{"compound": "clean strained Ge(001)-(2×1), ε_∥ = −3.0%", "system": "reaction Si2H6(g) → Si2H5* + H* (dissociative adsorption) at the two atoms of one dimer (bare Ge and bare Ge), 2.41 nm² cell", "method": "transition-state theory on r²SCAN+rVV10", "remark": "this method missed its lab check on barriers", "decadic logarithm of the rate per available site in 1/s, from the gas phase over the barrier, at 1 Torr and 300 °C": 1.4, "decadic logarithm of the rate per available site in 1/s, from the gas phase over the barrier, at 1 Torr and 400 °C": 1.4, "decadic logarithm of the rate per available site in 1/s, from the gas phase over the barrier, at 1 Torr and 500 °C": 1.5, "log10 k (s⁻¹) for barrier crossing from the adsorbed state, 300 °C": 8.3, "log10 k (s⁻¹) for barrier crossing from the adsorbed state, 400 °C": 8.9, "log10 k (s⁻¹) for barrier crossing from the adsorbed state, 500 °C": 9.4}
{"compound": "(101)-oriented α-cristobalite SiO2 with 4.9 single surface silanol groups per square nanometer", "system": "etch step (*O)SiF3 + HCl(g) → *OH + SiClF3(g) (HCl breaking the last Si-O back bond), 1.63 nm² cell", "method": "transition-state theory on HSE06-D3(BJ)//r²SCAN+rVV10 with a CCSD(T) cluster correction", "remark": "r2SCAN+rVV10 missed its lab check on barriers", "log base 10 of the number of barrier crossings per second per open site from the gas at 25 °C and 1 Torr": -16.4, "log base 10 of the number of barrier crossings per second per open site from the gas at 250 °C and 1 Torr": -8.5, "log base 10 of the number of barrier crossings per second per open site from the gas at 600 °C and 1 Torr": -4.2, "log₁₀ of the surface reaction rate constant k (s⁻¹) from the adsorbed state at 25 °C": -12.7, "log₁₀ of the surface reaction rate constant k (s⁻¹) from the adsorbed state at 250 °C": -2.2, "log₁₀ of the surface reaction rate constant k (s⁻¹) from the adsorbed state at 600 °C": 3.3}
{"compound": "Cl-covered Si(001)-2×1", "system": "reaction H2(g) + Cl* → H* + HCl(g) (exchange with a surface group; the two bonds swap partners) at a surface Ge atom next to Si, 2.36 nm² cell", "method": "transition-state theory on HSE06-D3(BJ)//r²SCAN+rVV10", "remark": "not checked against measurements; other bonds change too", "decadic logarithm of the rate per available site in 1/s, from the gas phase over the barrier, at 1 Torr and 400 °C": -9.1, "decadic logarithm of the rate per available site in 1/s, from the gas phase over the barrier, at 1 Torr and 600 °C": -6.1, "decadic logarithm of the rate per available site in 1/s, from the gas phase over the barrier, at 1 Torr and 800 °C": -4.2, "decadic logarithm of the rate per available site in 1/s, from the gas phase over the barrier, at 1 Torr and 1000 °C": -2.9}
{"compound": "bare Si(100), with buckled dimers (p(2×2))", "system": "etch step PF3(g) → F (on 1 Si) + PF2 (on 1 Si) (PF3 breaking its P-F bond), 1.18 nm² cell", "method": "transition-state theory on r²SCAN+rVV10", "remark": "not checked against measurements; a higher saddle may lie on the way", "log base 10 of the number of barrier crossings per second per open site from the gas at 250 °C and 1 Torr": 4.1, "log base 10 of the number of barrier crossings per second per open site from the gas at 600 °C and 1 Torr": 3.3, "log₁₀ of the surface reaction rate constant k (s⁻¹) from the adsorbed state at 25 °C": 2.3, "log₁₀ of the surface reaction rate constant k (s⁻¹) from the adsorbed state at 250 °C": 7.0, "log₁₀ of the surface reaction rate constant k (s⁻¹) from the adsorbed state at 600 °C": 9.5}